nitrogen incorporated in place of oxygen in an amorphous InGaZnO4 network quenched at 270 kelvin per picosecond, nearest neighbors of the original O atom: Ga (1.88 Å), In (2.08 Å), Zn (2.28 Å), In (2.36 Å), EF = EC, vs. ½N2 and ½O2 by r²SCAN (remark: a learned potential made the glass; not checked against measurements, and a related check on crystals missed; one site in one model; includes a lasting rearrangement of the glass) => charged-state formation energy (q = +1) 5.76 eV
amorphous SiO2 with 4.1 OH/nm², reaction O-H* + HfCp2Cl2 → O-Hf(C5H5)2Cl* + HCl (HfCp2Cl2 = dichlorobis(cyclopentadienyl)hafnium), lateral cell area 1.45 nm², under 10 Pa of gas by transition-state theory on rev-vdW-DF2//r2SCAN+rVV10 (remark: this method missed its lab check on sticking probabilities; a lower path may exist; one patch of a glass that a learned potential made; the adsorbed and transition states count from slightly different forms of the surface; the slab has a lower form) => Arrhenius activation energy at 250 °C, relative to the adsorbed state 0.85 eV, base-10 logarithm of the unimolecular rate constant from the adsorbed state in s⁻¹ at 250 °C 3.1